First-principles data

r²SCAN gives the (001) surface of Ti2NbAg4Au2In in P4/mmm (another cut) a surface energy of 0.88 J/m2. r²SCAN predicts that Ti6CrFe14AlSi6 in R-3 has a net moment of 0.00 μB/atom. Boltzmann equation in PET-MAD, on a structure that the potential relaxed and DFT didn't predicts that the potassium silver telluride KAgTe in P6_3/mmc (temperature: 300) has a mean width of the phonons, as a share of their frequency, at 300 K by the Boltzmann equation in a learned potential of 5.20 %. r²SCAN predicts that the magnesium beryllium sulfide Mg3BeS4 in R3m has an energy of formation of -1.45 eV/atom. Eliashberg theory (on r²SCAN's linear response, with PBEsol's spin-orbit correction) predicts that the strontium rhodium iridium boride Sr2Rh4IrB4 in Fmmm (spin-orbit: if heavy) has a coherence length without defects in r2SCAN, with any correction for spin-orbit coupling of 78 nm, a spread of the superconducting gap over the Fermi surface in r2SCAN, with any correction for spin-orbit coupling of 88 % and a product of λ and the phonons' mean square energy in r2SCAN, with any correction for spin-orbit coupling of 956 meV². anisotropic Eliashberg theory in PBEsol gives the lithium scandium oxide LiSc2O3 in P-3m1 a superconducting temperature by anisotropic Eliashberg theory of 15.0 K. Boltzmann equation in r²SCAN+U predicts that NiAlBO4 in Pnma (temperature: 300) has a mean width of the phonons, as a share of their frequency, at 300 K by the Boltzmann equation in r2SCAN+U of 0.96 % and a share of the lattice thermal conductivity that is tunnelling between modes at 300 K by the Boltzmann equation in r2SCAN+U of 2.73 %. r²SCAN+DMFT at 600 K with a fixed double counting, paramagnetic, with an assumed rate for phonons predicts that intermetallic FeCoAl in P3m1 has a resistivity at 600 K by DMFT of 243 μΩ cm and a Seebeck coefficient at 600 K by DMFT of -16 μV/K. r²SCAN+rVV10 predicts that CaHgPo2 in R-3m has an energy of formation of -0.65 eV/atom. r²SCAN gives Ta4Be2C5 in P-3m1 (wavelength: 633, thickness: 10) a least plasma energy over polarisations of 2.76 eV, a ratio of the second-greatest to the greatest of the three principal plasma energies of 1, a reflectance at 633 nm of 70 %, a plasmonic quality −ε1/ε2 at 633 nm of 0.65, a lightness L* of 83 and a redness a* of 0.00. r²SCAN, from the optical spectrum gives the palladium scandium telluride PdScTe in F-43m (wavelength: 633, thickness: 10) a plasma energy of the free electrons of 4.07 eV. r²SCAN predicts that L21 Fe2TiAl has an energy of formation of -0.26 eV/atom.